crystal, symmetry, case, functional, result
Al3N2As, P63mc, "Mg substituting for Al (next to 4 N), 1 in 24", vdW-DF3-opt2, density of states within about 0.4 eV of the Fermi level 0.088 states/eV per atom
Pd10ZnAg, C2/m, -, hybrid DFT (HSE06), density of states within about 0.4 eV of the Fermi level 0.851 states/eV per atom; highest zone-centre vibration of the computed cell 218.1 cm⁻¹; energy of mixing from Pd5Zn and Pd5Ag in the C2/m structure -4.090 meV/atom
Sr2AgSn5, I4mm, -, r2SCAN+D3(BJ), density of states within about 0.4 eV of the Fermi level 0.385 states/eV per atom
Co3Ni4Al7, Pm, "neutral V_Co center (site 2 of 3), 28 atoms/cell", DFT (PBEsol), density of states within about 0.4 eV of the Fermi level 0.527 states/eV per atom